Computed values

Compound, Case, Method, Remark, Result
the reaction MoO2Br2* → MoO2Br* + Br* on Mo(110) precovered with 5.3 H per nm², 1.12 nm² cell, RPBE//rev-vdW-DF2, -, "ETS − E(gas-phase reactant) -2.74 eV; TS energy shift, covered minus clean surface, gas-referenced 0.33 eV"
the reaction Ru(EtCp)2* → Ru(cyclo[C(CHCH3)CHCHCHCH])(EtCp)* + H* on Ru(0001) precovered with 5.0 O per nm², 1.59 nm² cell, optB88-vdW//rev-vdW-DF2, "the same calculation in rev-vdW-DF2 missed its lab check on clean surfaces' barriers; the barrier may be too high, as the path starts above the reactants' lowest state; any barrier to entering the layer is left out", ETS − E(gas-phase reactant) -0.67 eV